* hydroxylated (101) face of α-cristobalite SiO2 with 4.9 OH nm⁻² present as single silanols, band of the antisymmetric deformation of CH3 bonded to Hf (2 modes per cell) at the reacting site after the step O-H* + Hf(MeCp)2Me(OMe) → O-Hf(MeCp)2Me* + MeOH, A_cell = 1.6 nm²: r2SCAN+rVV10 (remark: not checked against measurements; the product may have lower forms) integrated IR absorption intensity per cell, polarised along the surface normal 2.5 km/mol